DFT results

HSE06 hybrid DFT predicts that a neutral interstitial H atom in Hf2S3 (R-3) (30-atom host supercell) has a density of electronic states g(E) within roughly 0.4 eV on either side of the Fermi level of 0.254 states/eV per atom.
HSE06 hybrid DFT gives the (110) surface of Sr2SnO4 (strontium orthostannate) (Cmce) (film 13.0 angstroms in thickness) a surface energy σ of 1.15 J m⁻².
HSE06 hybrid DFT gives Mn5Ir (P-62m) a density of electronic states g(E) within roughly 0.4 eV on either side of the Fermi level of 0.804 states/eV per atom.
PET-OMat-S (machine-learned potential) predicts that Sc4CSe2S (I-4m2) has a volume per atom of 18.2 Å³/atom.